Within a learned potential, on a structure that it relaxed and DFT didn't, Mo2Ni3P (P63/mmc) (partner: Zn(0001)) is found to have a work of adhesion to Zn(0001) from a machine-learning potential (structure relaxed with the potential, not with DFT) of 3.27 J/m^2.